DFT results

Hg5In2S8 (space group I-4m2, tetragonal) by r2SCAN -> crystal density 6.36 g/cm3, decomposition energy ΔEd (compound minus competing phases) 40 meV atom⁻¹, atomization energy per atom 2.44 eV atom⁻¹
K9Ta10O30 (space group P-1, triclinic) by r2SCAN -> crystal density 6.94 g/cm3, decomposition energy ΔEd (compound minus competing phases) 28 meV atom⁻¹, atomization energy per atom 6.41 eV atom⁻¹, total density of states (TDOS) at EF 0.28 per eV per atom
CeOs2RhB2 (space group Cmmm) by r2SCAN -> crystal density 13.34 g/cm3, decomposition energy ΔEd (compound minus competing phases) 19 meV atom⁻¹, atomization energy per atom 6.88 eV atom⁻¹, total density of states (TDOS) at EF 0.78 per eV per atom
Sr3Ga3Ge2SbO14 (space group P321, trigonal) by r2SCAN -> crystal density 5.13 g/cm3, decomposition energy ΔEd (compound minus competing phases) -37 meV atom⁻¹, atomization energy per atom 5.16 eV atom⁻¹
SnVO4 (space group P-1, triclinic) by r2SCAN+U -> crystal density 5.98 g/cm3, decomposition energy ΔEd (compound minus competing phases) 43 meV atom⁻¹
Ti2GaGe2Si (space group Pmma, orthorhombic), spin polarization neglected by r2SCAN -> crystal density 6.07 g/cm3, atomization energy per atom 4.57 eV atom⁻¹, total density of states (TDOS) at EF 0.299 per eV per atom
Ca2PdSi (space group P2_1/m, monoclinic) by r2SCAN -> crystal density 3.61 g/cm3, decomposition energy ΔEd (compound minus competing phases) 51 meV atom⁻¹, atomization energy per atom 3.91 eV atom⁻¹, total density of states (TDOS) at EF 0.28 per eV per atom
CePd7Au4 (space group P-1, triclinic) by r2SCAN -> crystal density 13.90 g/cm3, decomposition energy ΔEd (compound minus competing phases) 15 meV atom⁻¹, atomization energy per atom 4.23 eV atom⁻¹, total density of states (TDOS) at EF 0.41 per eV per atom
Ag2MnSnTe4 (space group I-42m) by r2SCAN -> crystal density 5.66 g/cm3, decomposition energy ΔEd (compound minus competing phases) 7 meV atom⁻¹, atomization energy per atom 2.93 eV atom⁻¹
Y2ScCu4Ge4 (space group Immm, orthorhombic) by r2SCAN -> crystal density 6.84 g/cm3, decomposition energy ΔEd (compound minus competing phases) 17 meV atom⁻¹, atomization energy per atom 4.59 eV atom⁻¹, total density of states (TDOS) at EF 0.19 per eV per atom
Er2Ni2Au (space group Cmmm, orthorhombic), spin polarization neglected by r2SCAN -> crystal density 11.77 g/cm3, total density of states (TDOS) at EF 0.674 per eV per atom
CaAgPb (space group P-6m2) by r2SCAN -> crystal density 7.64 g/cm3, decomposition energy ΔEd (compound minus competing phases) -24 meV atom⁻¹, atomization energy per atom 3.06 eV atom⁻¹, total density of states (TDOS) at EF 0.25 per eV per atom
TiNb2B4 (space group Immm, orthorhombic) by r2SCAN -> crystal density 6.44 g/cm3, decomposition energy ΔEd (compound minus competing phases) 18 meV atom⁻¹, atomization energy per atom 6.97 eV atom⁻¹, total density of states (TDOS) at EF 0.18 per eV per atom
WNi4 (space group I4/m) by r2SCAN -> crystal density 12.24 g/cm3, decomposition energy ΔEd (compound minus competing phases) -7 meV atom⁻¹, atomization energy per atom 5.38 eV atom⁻¹, total density of states (TDOS) at EF 0.87 per eV per atom
BaPd3Sn (space group Imma, orthorhombic) by r2SCAN+rVV10 -> crystal density 8.10 g/cm3, decomposition energy ΔEd (compound minus competing phases) 56 meV atom⁻¹, atomization energy per atom 4.42 eV atom⁻¹, total density of states (TDOS) at EF 0.44 per eV per atom
Co8GaO4(PO4)3F4 (space group P1, triclinic) by r2SCAN+U -> crystal density 4.47 g/cm3, decomposition energy ΔEd (compound minus competing phases) 65 meV atom⁻¹
Sr3Sc2O6 (space group I4/mmm, tetragonal) by r2SCAN+rVV10 -> crystal density 4.56 g/cm3, decomposition energy ΔEd (compound minus competing phases) 43 meV atom⁻¹, atomization energy per atom 6.26 eV atom⁻¹
full-Heusler Sr2AuBi by r2SCAN -> crystal density 7.63 g/cm3, decomposition energy ΔEd (compound minus competing phases) 38 meV atom⁻¹, atomization energy per atom 3.30 eV atom⁻¹
InSn2Bi (space group Pmmn, orthorhombic) by r2SCAN+rVV10 -> crystal density 8.28 g/cm3, decomposition energy ΔEd (compound minus competing phases) 68 meV atom⁻¹, atomization energy per atom 2.98 eV atom⁻¹, total density of states (TDOS) at EF 0.45 per eV per atom
NaPO2NH (space group R-3, rhombohedral) by r2SCAN -> crystal density 2.49 g/cm3, decomposition energy ΔEd (compound minus competing phases) 1 meV atom⁻¹, atomization energy per atom 4.51 eV atom⁻¹
L12 Ni3Ge by r2SCAN -> crystal density 9.37 g/cm3, decomposition energy ΔEd (compound minus competing phases) -37 meV atom⁻¹, atomization energy per atom 4.70 eV atom⁻¹, total density of states (TDOS) at EF 0.53 per eV per atom
Ni3Pt7 (space group C2/m, monoclinic) by r2SCAN -> crystal density 18.15 g/cm3, decomposition energy ΔEd (compound minus competing phases) 22 meV atom⁻¹, atomization energy per atom 5.47 eV atom⁻¹, total density of states (TDOS) at EF 0.99 per eV per atom
BaGaAlO4 (space group C2, monoclinic) by r2SCAN -> crystal density 4.60 g/cm3, decomposition energy ΔEd (compound minus competing phases) 14 meV atom⁻¹, atomization energy per atom 5.71 eV atom⁻¹
V6SiC4 (space group Cmcm, orthorhombic) by r2SCAN -> crystal density 5.67 g/cm3, decomposition energy ΔEd (compound minus competing phases) 44 meV atom⁻¹, atomization energy per atom 6.35 eV atom⁻¹, total density of states (TDOS) at EF 0.51 per eV per atom
Ti2VO5 (space group Cc, monoclinic) by r2SCAN+U -> crystal density 4.41 g/cm3, decomposition energy ΔEd (compound minus competing phases) 29 meV atom⁻¹
ZrCoGe (space group Pnma, orthorhombic) by r2SCAN -> crystal density 7.90 g/cm3, decomposition energy ΔEd (compound minus competing phases) -53 meV atom⁻¹, atomization energy per atom 5.45 eV atom⁻¹, total density of states (TDOS) at EF 0.64 per eV per atom
ScIn17Al6O36 (space group P1, triclinic) by r2SCAN -> crystal density 6.43 g/cm3, decomposition energy ΔEd (compound minus competing phases) 26 meV atom⁻¹, atomization energy per atom 5.07 eV atom⁻¹
Li2RhGa (space group F-43m) by PBEsol -> crystal density 5.99 g/cm3, decomposition energy ΔEd (compound minus competing phases) -37 meV atom⁻¹, total density of states (TDOS) at EF 0.32 per eV per atom
Zn3Mo2O9 (space group P21/m) by r2SCAN+U -> crystal density 4.31 g/cm3, decomposition energy ΔEd (compound minus competing phases) 13 meV atom⁻¹
Au2CdSn (space group P2_1/m, monoclinic) by r2SCAN -> crystal density 12.22 g/cm3, decomposition energy ΔEd (compound minus competing phases) 36 meV atom⁻¹, atomization energy per atom 2.93 eV atom⁻¹, total density of states (TDOS) at EF 0.33 per eV per atom
Gd3In (space group Pm-3m, cubic) by r2SCAN -> crystal density 8.33 g/cm3, decomposition energy ΔEd (compound minus competing phases) -17 meV atom⁻¹, atomization energy per atom 3.99 eV atom⁻¹, total density of states (TDOS) at EF 0.74 per eV per atom
monocalcium aluminate-II by r2SCAN -> crystal density 3.01 g/cm3, decomposition energy ΔEd (compound minus competing phases) 11 meV atom⁻¹, atomization energy per atom 6.26 eV atom⁻¹ [measured: density = 2.98 g/cm³ (printed as relative density)]